Calculated properties

crystal; space group; system; functional; remark; result
ordered ScSbSe₀.₂₅S₀.₇₅; I4mm; -; r2SCAN; doubtful: the cell and its end members may not have kept one structure; alloy formation enthalpy from the P4/nmm parent compounds ScSbS and ScSbSe 5.266 meV/atom
PtV₂S₆; -; Sn_V in a sheet, substituted fraction x = 1/6; r2SCAN; -; "unit cell dimension a 3.171 Å; cell length b 18.02 Å; geometric thickness (center to center of the outermost atoms) 3.673 Å; average nearest-neighbor distance at the 7-coordinate dopant site 2.607 Å; ΔA_atom/A_atom 3.802 %"
La₂NiAu₂ (010); C2/m; slab thickness = 8.0 Å; AM05; -; E_vac − E_F 2.60 eV
Mn2Ga3; P4/m; -; PBEsol; -; "density of states N(E) averaged over approximately E_F ± 0.2 eV 0.516 states/eV per atom; spin polarization around the Fermi energy -13.39 %; Voigt–Reuss–Hill shear modulus 62.28 GPa; Young's modulus (Voigt–Reuss–Hill average) 161.0 GPa; elastic stiffness coefficient c11 208.1 GPa; elastic stiffness coefficient c12 101.0 GPa"
Ge₃SiC; Cm; -; MS-B86bl; doubtful: it includes the strain energy of another functional's geometry; ΔH_f 0.36 eV per atom
K₂CuO₂; I4/mmm; -; SevenNet-0 (machine-learned potential); -; "elastic stiffness coefficient c44 8.88 GPa; polycrystalline Poisson's ratio ν (Hill average) 0.315; polycrystalline longitudinal elastic wave velocity v_l 4.131 km s⁻¹; shear sound speed (polycrystalline) 2.148 km s⁻¹; Debye temperature (elastic) 262.1 K"
ordered In₀.₅Ga₀.₅MnO₃; R3; -; r2SCAN+rVV10; -; largest atomic spin magnetic moment 4.120 μB
TaSi6C7; R3m; N substituting for C (site 2 of 7), 4.76% N; rSCAN; doubtful: the average over energy may be far from the value at the Fermi level itself, and can even change the other way; density of states N(E) averaged over approximately E_F ± 0.4 eV 0.126 states/eV per atom
Ba2La2ZnW2O12; R-3; neutral La vacancy, 38-atom cell; PBEsol; -; "total spin moment m_s of the cell 2.998 μB; largest atomic spin magnetic moment 0.562 μB"
Ca₃Cu₄; R3̄; Caᵢ⁰, 28-atom cell, Cu-rich growth conditions; HSE06; doubtful: it includes the strain energy of another functional's geometry; formation energy 1.81 eV
MgNi2Sb; Fm-3m; -; r2SCAN; -; density of states N(E) averaged over approximately E_F ± 0.4 eV 0.445 states/eV per atom
Cu2ZnSnSeTe3; Cm; neutral Cu vacancy, 32-atom cell, from the pure elements; LDA; doubtful: it includes the strain energy of another functional's geometry; formation energy 0.50 eV